At the r2SCAN on r2SCAN+rVV10 geometries level, the reaction B-N + NH3 → B-NH2 + H-N of one molecule with one B-N bond in amorphous SiBCN with 8% H (modelled as Si28B24N54C8H10) (mean over 3 typical bonds) (remark: the same calculation in r2SCAN+rVV10 missed its lab check on reaction energies; the glass is a bond-switching model; this glass's gap and easiest reactions may be those of defects; at some sites the attacked bond doesn't fully break) shows an energy of reaction from the separated gas molecule and glass, negative when energetically favored of 0.38 eV.

At the r2SCAN+rVV10//rev-vdW-DF2 level, CH2CO* dissociation to CHCO* + H* at the (111) surface of nickel (remark: not checked against measurements) shows a reaction energy relative to isolated adsorbed species, without coadsorbate interactions of -0.39 eV.

According to rev-vdW-DF2//r2SCAN+rVV10, the reaction O-H* + PCl3 → O-PCl2* + HCl on dried a-SiO2 with strained, exposed Si sites and 1.4 free OH/nm² (1.45 nm² of surface per supercell) (remark: not checked against measurements; one patch of a glass that a learned potential made; the slab has a lower form) has a reaction energy before product desorption, relative to the separated reactants of -0.55 eV, an overall reaction energy, separated reactants to separated products of -0.35 eV and a gaseous product desorption energy of 0.20 eV.

According to optB88-vdW//rev-vdW-DF2, hydrogen transfer from adsorbed SiHCl2 to the Si-terminated (10-11) surface of hexagonal MoSi2 to form adsorbed SiCl2 (remark: not checked against measurements) has a reaction energy relative to isolated adsorbed species, without coadsorbate interactions of -0.74 eV.

According to rev-vdW-DF2, the reaction CH3OH* → CH2OH* + H* on Ru(0001) (remark: not checked against measurements) has a reaction energy relative to isolated adsorbed species, without coadsorbate interactions of -0.25 eV.

According to RPBE//rev-vdW-DF2, the reaction MoBr2* + H* → MoBr* + HBr* on the Mo(111) surface (remark: this method puts whole depositions too far uphill) has a reaction energy relative to isolated adsorbed species, without coadsorbate interactions of 2.27 eV.

According to r2SCAN+rVV10//rev-vdW-DF2, on Ir(111), the step SiHOC(CH3)(CHC(CH3)(O))(a) → acac(a) + SiH(a) (acac: acetylacetonate) (remark: not checked against measurements) has a reaction energy relative to isolated adsorbed species, without coadsorbate interactions of 0.24 eV.

According to optB88-vdW//rev-vdW-DF2, scission of surface-bound CH2NCH2 into surface-bound CH2N and CH2 on the N/Ti termination of TiN(100) (remark: not checked against measurements) has a reaction energy relative to isolated adsorbed species, without coadsorbate interactions of 1.10 eV.

According to optB88-vdW//r2SCAN+rVV10, the reaction SiMe3(NMe2) → SiC5H15N(H)* (in which the surface's O-H bond parts, with what it took from the surface in brackets; SiMe3(NMe2) = (dimethylamino)trimethylsilane) on native oxide of tungsten, modeled as amorphous WO3 with 4.1 OH per nm² (1.46 nm² of surface per supercell) (remark: not checked against measurements; one patch of a glass that a learned potential made) has a reaction energy before product desorption, relative to the separated reactants of -1.81 eV.

According to optB88-vdW//rev-vdW-DF2, the reaction Al(hfac)* → Al* + hfac* on Rh(211) (hfac: hexafluoroacetylacetonate) (remark: this method puts whole depositions too far uphill) has a reaction energy relative to isolated adsorbed species, without coadsorbate interactions of 1.15 eV.

At the r2SCAN+rVV10//rev-vdW-DF2 level, NO* + * → N* + O* on Al-terminated Al3Ti(110), with * a surface site (remark: not checked against measurements) shows a reaction energy relative to isolated adsorbed species, without coadsorbate interactions of -3.72 eV.

According to rev-vdW-DF2//r2SCAN+rVV10, the reaction [C6H6N]* + TaCl5 → Cl* + [C6H6N]TaCl4 at a full inhibitor layer of aniline (bound by aniline → C6H6N* + ½ H2; 5.4 per nm²), less one molecule per cell, on Cu (111), bare (1.48 nm² of surface per supercell) (remark: not checked against measurements) has an overall reaction energy, separated reactants to separated products of -0.78 eV.

At the optB88-vdW//rev-vdW-DF2 level, the reaction AlCl2I* → AlClI* + Cl* on Al-terminated Al3Ta(110) (remark: this method puts whole depositions too far uphill) shows a reaction energy relative to isolated adsorbed species, without coadsorbate interactions of 0.46 eV.

According to r2SCAN+rVV10//rev-vdW-DF2, the reaction Al(C2H5)3I* → Al(C2H5)2I* + C2H5* on Al/Sc-terminated Al3Sc(111) (remark: this method puts whole depositions too far uphill; an adsorbate has partly split) has a reaction energy relative to isolated adsorbed species, without coadsorbate interactions of -0.83 eV.

According to optB88-vdW//r2SCAN+rVV10, the reaction Ru(EtCp)2 → C14H17Ru* + H* (by C-H scission; Ru(EtCp)2 = bis(ethylcyclopentadienyl)ruthenium) at a full inhibitor layer of (dimethylamino)trimethylsilane (bound by SiMe3(NMe2) → SiC5H14N* + ½ H2; 2.0 per nm²), less one molecule per cell, on bare Co(0001) (1.47 nm² cell) (remark: not checked against measurements) has a reaction energy before product desorption, relative to the separated reactants of -1.10 eV.

According to ωB97M-V//r2SCAN+rVV10, the reaction OH* + Hacac → acac* + H2O (Hacac = acetylacetone (enol)) on hydroxylated monoclinic ZrO2(-111) facet bearing 4.5 bridging OH groups per square nanometer (1.33 nm² of surface per supercell) (remark: not checked against measurements) has a reaction energy before product desorption, relative to the separated reactants of -1.59 eV, an overall reaction energy, separated reactants to separated products of -0.48 eV, a reaction energy from the separated reactants to the separated products, with the surface annealed of -0.65 eV and a gaseous product desorption energy of 1.12 eV.

At the rev-vdW-DF2 level, the formation of C* and CCCCC* from open-chain C6* on the Si-terminated Mo3Si(110) slab (chain-C6: a chain of bare carbon atoms) (remark: not checked against measurements) shows a reaction energy relative to isolated adsorbed species, without coadsorbate interactions of 0.52 eV.

According to r2SCAN+rVV10//rev-vdW-DF2, the reaction cyclo[CH2CH2CH2CH2CH2]* → cyclo[CH2CH2CH2CH2CH]* + H* on Al-terminated RuAl(100) (remark: not checked against measurements) has a reaction energy relative to isolated adsorbed species, without coadsorbate interactions of 0.25 eV.

According to PBE0-D3(BJ) on r2SCAN+rVV10 geometries, the reaction Si-C + NH3 → Si-NH2 + H-C of one molecule with one Si-C bond in organosilicate glass (SiCOH) with 25% of the bridging O atoms replaced by CH2 (Si32C16O48H32 supercell) (at one 1.86 Å Si–C linkage selected for a low-energy saddle point, target Si bonded to 2 O and 2 C, leaving C to 2 H and 2 Si, with Si–C–X angles of 105°, 106° and 126°) (remark: the same calculation in r2SCAN+rVV10 missed its lab check on reaction energies; the glass is a bond-switching model) has an energy of reaction from the separated gas molecule and glass, negative when energetically favored of -0.37 eV.

At the r2SCAN+rVV10//rev-vdW-DF2 level, the reaction CH2NC* → CH2* + CN* on Mo/N-terminated β-Mo2N(001) (remark: not checked against measurements; the program warned about an electronic state) shows a reaction energy relative to isolated adsorbed species, without coadsorbate interactions of -0.42 eV.

At the r2SCAN+rVV10//rev-vdW-DF2 level, Al–Cp bond cleavage in adsorbed Al(CH3CH(CH2)CH3)(Cp) that leaves both Al(CH3CH(CH2)CH3) and Cp bound to Al/Ni-terminated NiAl(110) (remark: this method puts whole depositions too far uphill) shows a reaction energy relative to isolated adsorbed species, without coadsorbate interactions of -0.37 eV.

At the r2SCAN+rVV10//rev-vdW-DF2 level, the reaction of adsorbed NiCl with adsorbed H to give adsorbed Ni and adsorbed HCl on the Ni/Si-terminated (111) surface of NiSi (remark: this method puts whole depositions too far uphill) shows a reaction energy relative to isolated adsorbed species, without coadsorbate interactions of 1.99 eV.

At the optB88-vdW//rev-vdW-DF2 level, the reaction TiI4* + Si* → TiI3* + SiI* on Si-terminated C54-TiSi2(111) (remark: this method puts whole depositions too far uphill; the surface itself rearranges) shows a reaction energy relative to isolated adsorbed species, without coadsorbate interactions of -0.36 eV.

At the HSE06-D3(BJ)//r2SCAN+rVV10 level, the reaction I* + H* → HI(g) (recombinative desorption) at two top atoms that surface each other across a trough (Si-I and Si-H) on otherwise hydrogen-covered silicon (110) surface (slab model with a 1.25 nm² lateral cell) (remark: not checked against measurements) shows an overall reaction energy, products separated of 3.32 eV.